Computed values

1. Si dangling bond (backed by three O) near the interface of SiO2 on Si(001) under 1.5% biaxial tension, 3.6 Å into the amorphous SiO2 from interface 2, total charge 0, reaction: Si• + H2 → Si-H + H: RPBE + transition-state theory with a kT/h prefactor (remark: one path at one site in one model; the same calculation in HSE06 missed its lab check) decadic logarithm of the forward rate constant in 1/s, corrected for zero-point energy, at 125 °C 7.5, decadic logarithm of the forward rate constant in 1/s, corrected for zero-point energy, at 400 °C 9.9
2. regular Hf-O bond near the interface of HfO2/nitrided SiO2 on Si(001), 1.1 Å into the amorphous SiO2 from interface 2, the first interface of SiO2 with HfO2, total charge 0, reaction: Hf-O + H2O → Hf-OH + H-O: r2SCAN + transition-state theory with a kT/h prefactor (remark: one path at one site in one model; no saddle lies above both ends; not checked against measurements) decadic logarithm of the forward rate constant in 1/s, corrected for zero-point energy, at 125 °C -13.9, decadic logarithm of the forward rate constant in 1/s, corrected for zero-point energy, at 400 °C -2.7
3. a Si dangling bond (backed by three C) near the interface of SiO2 on the polar faces of 4H-SiC, 0.8 Å into the 4H-SiC from interface 1, the Si face, (0001), of 4H-SiC against SiO2, total charge 0, reaction: Si• + HCl → Si-Cl + H: r2SCAN+rVV10 + transition-state theory with a kT/h prefactor (remark: one path at one site in one model; the released atom ends up bonded, not free; the reactants have a lower arrangement; not checked against measurements) decadic logarithm of the forward rate constant in 1/s, corrected for zero-point energy, at 125 °C -2.1, decadic logarithm of the forward rate constant in 1/s, corrected for zero-point energy, at 400 °C 4.2
4. Si dangling bond, Si_3 backbonds, near the SiO$_{2}$/Si$_{0.75}$Ge$_{0.25}$(001) interface with Si$_{0.75}$Ge$_{0.25}$ pseudomorphic to Si, 0.8 Å into the Si0.75Ge0.25 from interface 2, total charge 0, reaction: Si• + NH3 → Si-NH2 + H: HSE06 + transition-state theory with a kT/h prefactor (remark: one path at one site in one model; the bonds that change differ from those named; the released atom ends up bonded, not free; not checked against measurements) decadic logarithm of the forward rate constant in 1/s, corrected for zero-point energy, at 125 °C -6.8, decadic logarithm of the forward rate constant in 1/s, corrected for zero-point energy, at 400 °C 1.5
5. ordinary oxygen site in the vicinity of the interface of amorphous Al$_{2}$O$_{3}$ on amorphous InGaZn$_{4}$O$_{7}$, 3.0 Å into the amorphous Al2O3 from interface 1, total charge +1, reaction: O-H → H on another O, sought towards the channel's middle: HISS + transition-state theory with a kT/h prefactor (remark: one path at one site in one model; not checked against measurements) decadic logarithm of the forward rate constant in 1/s, corrected for zero-point energy, at 125 °C 10.6, decadic logarithm of the forward rate constant in 1/s, corrected for zero-point energy, at 400 °C 11.8, common logarithm of the zero-point-corrected back-reaction rate in s⁻¹ at 125 °C -8.2, common logarithm of the zero-point-corrected back-reaction rate in s⁻¹ at 400 °C 0.7
6. dangling bond on a Si atom with two Si-Ge bonds and one Si-O bond near the interface of a HfO$_{2}$/SiO$_{2}$ gate stack on Si$_{0.75}$Ge$_{0.25}$(001) pseudomorphically strained to Si, 0.4 Å into the Si0.75Ge0.25 from interface 4, the lower (001) face of Si0.75Ge0.25 against SiO2, total charge 0, reaction: among the atoms of Si-Cl + H2O, a step that breaks Si-Cl and forms Si-O, Hf-Cl and Cl-H: r2SCAN+rVV10 + transition-state theory with a kT/h prefactor (remark: one path at one site in one model; a more direct path may be much lower; the reactants have a lower arrangement; not checked against measurements) decadic logarithm of the forward rate constant in 1/s, corrected for zero-point energy, at 125 °C 9.2, decadic logarithm of the forward rate constant in 1/s, corrected for zero-point energy, at 400 °C 10.9
7. O-vacancy defect near the interface of an amorphous SiO$_{2}$ film on amorphous InGaZnO$_{4}$ (model #2), 1.8 Å into the amorphous SiO2 from interface 2, total charge +1, reaction: H in the O vacancy → the vacancy + H on a nearby anion: HISS + transition-state theory with a kT/h prefactor (remark: one path at one site in one model; not checked against measurements) decadic logarithm of the forward rate constant in 1/s, corrected for zero-point energy, at 125 °C -18.1, decadic logarithm of the forward rate constant in 1/s, corrected for zero-point energy, at 400 °C -5.2, common logarithm of the zero-point-corrected back-reaction rate in s⁻¹ at 125 °C 11.0, common logarithm of the zero-point-corrected back-reaction rate in s⁻¹ at 400 °C 12.0